First-principles data

crystal & symmetry & theory & result \\
\hline
CaRuVO6 & P-31c & DFT-r2SCAN & field gradient Vzz (O) 3.97 ×10²¹ V/m²; field gradient's asymmetry (O) 0.31; quadrupole coupling size (O) 2.46 MHz; highest NQR line (O) 0.723 MHz \\
orthorhombic V$_{6}$Mo$_{5}$Sn & Immm & DFT-r2SCAN & field gradient Vzz (Sn) 2.92 ×10²¹ V/m²; field gradient's asymmetry (Sn) 0.15 \\
tetragonal CrFe$_{2}$Co & P4/mmm & DFT-r2SCAN & field gradient Vzz (Cr) 0.83 ×10²¹ V/m²; field gradient's asymmetry (Cr) 0.00; quadrupole coupling size (Cr) 3.03 MHz; highest NQR line (Cr) 1.51 MHz; field gradient Vzz (Fe) -2.91 ×10²¹ V/m²; field gradient's asymmetry (Fe) 0.87 \\
hexagonal Mg$_{2}$NiGe & P6$_{3}$/mmc & DFT-r2SCAN & field gradient Vzz (Mg) 0.08 ×10²¹ V/m²; field gradient's asymmetry (Mg) 0.00; quadrupole coupling size (Mg) 0.400 MHz; highest NQR line (Mg) 0.120 MHz; field gradient Vzz (Ni) 4.16 ×10²¹ V/m²; field gradient's asymmetry (Ni) 0.00 \\
monoclinic Li$_{2}$EuGeSeS$_{3}$ & Cm & DFT-r2SCAN & field gradient Vzz (Li) 0.185 ×10²¹ V/m²; field gradient's asymmetry (Li) 0.16; quadrupole coupling size (Li) 0.179 MHz; highest NQR line (Li) 0.090 MHz; field gradient Vzz (Eu) -2.17 ×10²¹ V/m²; field gradient's asymmetry (Eu) 0.54 \\
hexagonal SrCaGa$_{2}$Sn$_{2}$ & P6$_{3}$/mmc & DFT-r2SCAN & field gradient Vzz (Sn) -5.23 ×10²¹ V/m²; field gradient's asymmetry (Sn) 0.00 \\
tetragonal Sr$_{2}$Au$_{4}$InGa$_{3}$ & P$\bar{4}$m2 & DFT-r2SCAN & field gradient Vzz (Sr) 1.69 ×10²¹ V/m²; field gradient's asymmetry (Sr) 0.13; quadrupole coupling size (Sr) 12.5 MHz; highest NQR line (Sr) 2.08 MHz; field gradient Vzz (In) -6.80 ×10²¹ V/m²; field gradient's asymmetry (In) 0.00 \\
CeMgPa2O8 & I-4m2 & DFT-r2SCAN & field gradient Vzz (O) -0.59 ×10²¹ V/m²; field gradient's asymmetry (O) 0.54; quadrupole coupling size (O) 0.365 MHz; highest NQR line (O) 0.104 MHz \\